Computed values

ThCr2Si2-type BaPd2As2 in I4/mmm, at 4.5 GPa | DFT (PBEsol) | change in cell volume -4.825 %
Ga7N3As4 in R3m, at 8 GPa | r2SCAN meta-GGA | change in cell volume -7.032 %
CCaRu in P4/nmm, 6 GPa | r2SCAN meta-GGA | change in cell volume -9.722 %
AsCsNaRb in P6$_3$mc, 4 GPa | HSE06 hybrid DFT | change in cell volume -18.96 %
CuSb$_2$Sn in I$\bar{4}$2d, 4.5 GPa | r2SCAN meta-GGA | change in cell volume -6.829 %
BaIrRhO6 in P312, at 4 GPa | r2SCAN meta-GGA | change in cell volume -4.433 %
Br$_3$Fe in R$\bar{3}$, 1 GPa | r2SCAN+rVV10 | change in cell volume -4.717 %
AuPt$_3$Sn$_8$ in R$\bar{3}$, 6 GPa | r2SCAN meta-GGA | change in cell volume -5.531 %
Co$_7$IrTi$_8$ in I4/mmm, 16 GPa | r2SCAN meta-GGA | change in cell volume -7.630 %
nitronium nitrate (N$_2$O$_5$) in P6$_3$/mmc, 1 GPa | HSE06+D3 | change in cell volume -4.305 %
GdNiO2 in P4/mmm, at 12 GPa | DFT (PBEsol) | change in cell volume -5.941 %
CdSe$_5$Sn$_4$ in I4/m, 4.5 GPa | r2SCAN meta-GGA | change in cell volume -7.098 %